Computed values

At the HSE06 level, SnPbSSe [Cm] shows a theoretical energy band gap of 1.33 eV.

According to r²SCAN, CuTe [R3m] has a theoretical energy band gap of 0.00 eV.